First-principles data

Within r²SCAN+rVV10, ScBaSbS [P4/nmm] is found to have a bulk modulus K of 54 GPa.
MoB$_{6}$O$_{12}$ [R-3] was studied in r²SCAN+rVV10, where its shear modulus equals 21 GPa and its elastic modulus equals 58 GPa.
Within r2SCAN, the (10-12) surface of CaSiTeO6 [P6322] is found to have an E$_{surf}$ of 1.09 J/m^2.
The (010) surface of Au$_{6}$Cu$_{6}$Y [Immm] was studied in r2SCAN, where its E$_{surf}$ equals 1.21 J/m^2.
Within r²SCAN+U, LiMn$_{4}$P$_{3}$O$_{12}$ [Pnma] is found to have a volumetric mass density of 3.69 g/cc and a signed distance to the hull of all other phases (positive above) of 18 meV per atom.
Within r²SCAN+rVV10, Na2SeS [P-6m2] is found to have a magnetic moment of 0.00 μ_B/atom.
Within r2SCAN, Al$_{8}$ZnPt$_{5}$Ni$_{5}$Ti [I-4] is found to have a volumetric mass density of 9.99 g/cc, a cohesion energy of 5.11 eV/atom and an electronic density of states at the Fermi level N(E$_{F}$) of 0.409 per eV per atom.
The (110) surface of Nb4CS4 [I4/mcm] was studied in r2SCAN, where its E$_{surf}$ equals 0.01 J/m^2.
La$_{3}$Ba$_{2}$As$_{3}$S$_{2}$ [I4/mmm] was studied in r²SCAN+rVV10, for its lowest face, where its surface energy equals 0.40 J/m^2 and its ionisation energy (IE) for this crystal face equals 2.46 eV.
Within r²SCAN+rVV10, BeMgSe$_{2}$ [Pna2$_{1}$] is found to have an enthalpy of formation of -1.16 eV/atom.
Within r²SCAN+rVV10, the (103) surface of InHg$_{2}$LiS$_{4}$ [I-4] is found to have an E$_{surf}$ of 0.56 J/m^2.
Ca$_{4}$LiNaRb$_{2}$I$_{12}$ [C2/m] was studied in r²SCAN+rVV10, where its cell volume per atom equals 42.6 Å3/atom.
NbBa$_{2}$TlO$_{6}$ [R-3] was studied in HSE06, where its computed smallest direct band-gap energy E$_{g}$,dir equals 3.97 eV, its volumetric mass density equals 7.50 g/cc and its signed distance to the hull of all other phases (positive above) equals -26 meV per atom.
Ca18HfOsMo4O36 [P-3] was studied in r2SCAN, where its volumetric mass density equals 4.07 g/cc, its signed distance to the hull of all other phases (positive above) equals 13 meV per atom and its cohesion energy equals 5.83 eV/atom.
Within r²SCAN+rVV10, the (111) surface of Mg$_{3}$Y$_{6}$O$_{2}$N$_{2}$Se$_{6}$F$_{2}$ [P-1] is found to have an E$_{surf}$ of 0.71 J/m^2.
The (10-14) surface of AcO [R-3m] was studied in r²SCAN+rVV10, where its work function Φ equals 2.85 eV.
A neutral Ga monovacancy in GaAuO$_{2}$ [I-4m2] (under gallium-rich conditions) was studied in r2SCAN, where its E$_{form}$ equals 5.24 eV.
Within r2SCAN, Mo$_{6}$Ta$_{3}$RbSi$_{18}$N$_{36}$ [P-6] is found to have a volumetric mass density of 4.43 g/cc, a signed distance to the hull of all other phases (positive above) of 12 meV per atom, a cohesion energy of 6.06 eV/atom and an electronic density of states at the Fermi level N(E$_{F}$) of 0.11 per eV per atom.
A neutral Ag monovacancy in Ta$_{2}$Ag$_{3}$Cs$_{6}$SbTe$_{8}$Se$_{4}$ [Fddd] was studied in r²SCAN+rVV10, where its ΔM$_{tot}$ per vacancy equals 0.83 μ_B.
A neutral O monovacancy in Ru$_{2}$LaSrO$_{6}$ [Pmn2$_{1}$] was studied in r2SCAN, where its ΔM$_{tot}$ per vacancy equals 0.00 μ_B.
Mo$_{14}$K$_{4}$N$_{21}$ [P-6] was studied in r2SCAN, where its volumetric mass density equals 6.15 g/cc, its signed distance to the hull of all other phases (positive above) equals 46 meV per atom, its cohesion energy equals 5.21 eV/atom and its electronic density of states at the Fermi level N(E$_{F}$) equals 0.33 per eV per atom.
Cu$_{6}$Cs [P-3m1] was studied in r²SCAN+rVV10, where its volumetric mass density equals 5.15 g/cc, its signed distance to the hull of all other phases (positive above) equals 85 meV per atom, its cohesion energy equals 3.57 eV/atom and its electronic density of states at the Fermi level N(E$_{F}$) equals 0.43 per eV per atom.
Within r2SCAN, BeCu$_{8}$Pt$_{16}$Lu$_{7}$ [I4/mmm] is found to have a magnetic moment of 0.00 μ_B/atom.
LiBa2YH4O2 [I4/mmm] was studied in r2SCAN, where its enthalpy of formation equals -1.48 eV/atom.